| formula | method | shortest bond from adsorbate C to surface Ru [Å] | longest C-C bond length within the adsorbate [Å] |
|---|---|---|---|
| CH$_3$C(C)C(CC)CHCHCC* on Ru(0001) | rev-vdW-DF2 | 1.97 | 1.51 |